germanium dangling bond with two Si back-bonds and one Ge back-bond near the SiO<sub>2</sub>/Si<sub>0.25</sub>Ge<sub>0.75</sub>(001) interface, Si<sub>0.25</sub>Ge<sub>0.75</sub> relaxed, 0.9 Å into the Si0.25Ge0.75 from interface 1, total charge 0, reaction: Ge• + HF → Ge-F + H
functional: r2SCAN+rVV10
remark: one path at one site in one model; an end point may not be fully relaxed; not checked against measurements
reaction energy from separated reactants to separated products: 0.90 eV

amorphous Ga-Zn oxide (Ga:Zn = 1:2), Zn atom (bonded to 4 O at 1.91 to 2.09 Å), defect-free, quenched sample 5
functional: LAK on r2SCAN geometries
remark: such values missed their lab check; a learned potential made the glass
quadrupole coupling C_Q of ⁶⁷Zn: -14.2 MHz

intermediate complex in the gas-phase protolytic reaction between RhF<sub>6</sub> and CH<sub>3</sub>SH forming Rh(CH<sub>3</sub>S)F<sub>5</sub> and HF, multiplicity 4, sole reacting bonds old Rh-F and new H-F
functional: ωB97M-V//ωB97X-D3(BJ)
remark: not checked against measurements
enthalpy at 298 K relative to the separated reactants: -290.6 kJ/mol

monoclinic ZrO2 [P21/c], Hf on Zr's site next to Ta on Zr's site, charge 0, spin 1/2, about C1 symmetry, nucleus: Zr with 7 O at 2.05 to 2.29 Å, 3.44 Å from the atom with the most spin
functional: HSE06
remark: hardly checked against measurements for such a metal; the isotropic part is numerically unsure by about 3 MHz; the isotropic part lacks core polarization
principal ⁹¹Zr hyperfine value (smallest in size): -11.6 MHz
principal ⁹¹Zr hyperfine value (middle in size): -13.3 MHz
principal ⁹¹Zr hyperfine value (largest in size): -13.9 MHz

(0001)-oriented α-Al<sub>2</sub>O<sub>3</sub> with a hydroxylated surface, 15.3 bridge-bonded OH per nm², reaction O-AlMeCl* + O3 → O-AlCl(CH2-OOOH)* (oxidant's insertion; following O-H* + AlMe2Cl → O-AlMeCl* + CH4; the grafted Al is bonded to one O and two OH of the surface), lateral cell area of 1.37 nm²
functional: r2SCAN+rVV10
remark: not checked against measurements
adsorption energy before reaction (negative if bound): -0.53 eV
reaction energy (from the separated reactants to the product): -2.30 eV

beta-gallium oxide [C2/m, #12], Be<sub>Ga</sub>–Sn<sub>Ga</sub> pair, charge +1, spin 1/2, on the Ga site with 4 O at a mean 1.84 Å and the Ga site with 6 O at a mean 2.00 Å, about Cs symmetry, nucleus: Be with 3 O at 1.59 to 1.67 Å, part of the defect, 1.95 Å from the atom with the most spin
functional: HSE06
principal ⁹Be hyperfine value (smallest in size): 0.19 MHz
principal ⁹Be hyperfine value (middle in size): 3.39 MHz
principal ⁹Be hyperfine value (largest in size): 3.41 MHz

zinc-blende ZnS, As<sub>Zn</sub> center, dopant-favourable growth limit, (Δμ_As, Δμ_Zn) = (0, -1.63) eV with respect to the elements
functional: r2SCAN with HSE06 band edges
remark: an unsure finite-size correction; not checked against measurements
formation energy with Fermi level at valence band top (charge +3): -0.04 eV
formation energy with Fermi level at valence band top (charge -3): 12.01 eV

bare β-Si3N4(10-10), N atom (bonded to 2 C and Si, and to Si of the surface) of intact adsorbed SiMe3(NMe2), coverage 0.76 per nm²
functional: r2SCAN ΔSCF on r2SCAN+rVV10 geometries
remark: its lab check passed, but had no case like this; a bond of the surface opens
core-level N 1s binding energy (from the vacuum level of the adsorbate-free surface, calibrated to one measured line): 406.53 eV
core-level N 1s binding-energy shift (relative to the substrate's own line): 3.01 eV
initial-state part of the N 1s shift (relative to the substrate's own line): 2.67 eV
final-state (screening) part of the N 1s shift (relative to the substrate's own line): 0.34 eV

gas-phase dissociative electron attachment e⁻ + Se(OH)(OtBu) → Se(OH) + OtBu⁻
functional: CCSD(T)//ωB97X-D3(BJ)
remark: not checked against measurements
thermochemical threshold energy at 0 K: 0.72 eV

additional O atom in a-Ru<sub>50</sub>Ti<sub>50</sub>, in one cell, at the most stable site, with nearby atoms Ti 1.99, Ti 2.04, Ti 2.06, Ti 2.07, Ru 2.15 Å away, without zero-point energy
functional: r²SCAN
remark: not checked against measurements; a learned potential made the glass
solution energy at the most stable site (per atom, from triplet O2 gas): -4.50 eV

CF<sub>2</sub>/F-covered GaN(0001), 3 F per 4 top Ga, associative (non-dissociative) adsorption at 0.95 nm⁻²
functional: r2SCAN+rVV10
remark: the slab has an unscreened polarization field; a bond of the surface opens
net Bader charge on the adsorbate: -0.30 e
vacuum level shift on adsorption: -0.44 eV

HI* → H* + I* on CH<sub>2</sub>CHCH<sub>2</sub>-precovered Ru(0001) (2.9 CH<sub>2</sub>CHCH<sub>2</sub>/nm²), lateral cell area: 1.02 nm²
functional: harmonic transition-state theory on r2SCAN+rVV10//rev-vdW-DF2
remark: the same calculation in rev-vdW-DF2 missed its lab check on clean surfaces' barriers; any barrier to entering the layer is left out
log10 of the reaction probability per collision from the gas (300 °C, if the layer doesn't block it): 0.0